First-principles data

BLYP predicts that a neutral missing Ni atom in NiPS (space group Pca21) (24-atom simulation cell) has a density of states within about 0.4 eV of the Fermi energy of 0.461 states/eV per atom. DFT (PBEsol) predicts that a neutral Fe-on-Ni antisite defect in NiFe2Mn (space group I4/mmm) (36-atom simulation cell) (remark: doubtful) has a density of states within about 0.4 eV of the Fermi energy of 1.037 states/eV per atom, a spin polarisation near the Fermi level of -20.40 %, a total spin magnetic moment of the cell of 17.05 Bohr magnetons and a largest single-site spin moment (m_max) of 2.298 Bohr magnetons.